DFT results

GeSe (germanium selenide), isolated sheet, +3% in-plane biaxial strain by GGA-PBE => lowest optical phonon at the zone centre (negative if imaginary) 73.02 cm⁻¹
tetragonal Sr$_2$NbSnO$_6$ (P4/mmm, No. 123) by SevenNet-0 (machine-learned potential) => lowest optical phonon at the zone centre (negative if imaginary) 36.74 cm⁻¹
trigonal InAl$_2$Sb$_3$ (P3m1, No. 156) by r²SCAN => lowest optical phonon at the zone centre (negative if imaginary) 38.35 cm⁻¹
trigonal Cr$_2$HfCN$_2$ (P3m1, No. 156) by MACE-MPA-0 (machine-learned potential) => lowest optical phonon at the zone centre (negative if imaginary) 54.71 cm⁻¹